{"compound": "reduced-density amorphous InGaZnO4 (ρ = 5.24 g cm⁻³)", "system": "In atom (bonded to 5 O; 3.01 Å from the defect) at interstitial H (charge +1; as a hydroxyl; nearest metals Ga at 2.5 Å, Zn at 2.7 Å, In at 2.9 Å, Ga at 3.0 Å and In at 3.0 Å)", "method": "LAK on r2SCAN geometries", "remark": "such values missed their lab check, which had only other elements; a learned potential made the glass", "C_Q (e²qQ/h) of ¹¹⁵In [MHz]": -158}